Simulation summary

Crystal	Symmetry	Case	Method	Valence band maximum below the vacuum level [eV]	measured
(001) CaCoF₄ surface	I4₁/a	10.9 Å thin film	PBEsol+U	5.95	-
PuI3	Cmcm	sheet, 1 layer	rVV10+U	6.05	-
galena (lead sulphide)	Fm3̄m	(110) slab, 12.5 Å thin film	LDA	4.81	PbS (Fm-3m): ionisation energy = 5 eV (photoemission threshold)
(010) Mg₂ZnO₃ surface	Cmmm	6.4 Å thin film	WC	4.48	-
KScO2	P63/mmc	(11-20) surface, 8.0 Å film	HSE	4.06	-
In2Ga3P5	I-4m2	(100) surface, 5.9 Å film	GGA-PBEsol	5.16	-
LiUN2	I41/amd	(001) surface, 11.0 Å film	HSE	3.10	-
Ag2HgSI2	Cmc21	(100) surface, 13.6 Å film	r²SCAN	6.17	-
(100) Ba₂CdP₂ surface	Cmc2₁	8.9 Å thin film	BLYP	2.55	-
(100) SrAu₂SnS₄ surface	I222	16.2 Å thin film	HSE03	6.05	-
KNO2	P21/c	(010) surface, 9.5 Å film	HSE	6.22	-
LaSeCl	Pnma	(100) surface, 15.0 Å film	r²SCAN	5.99	-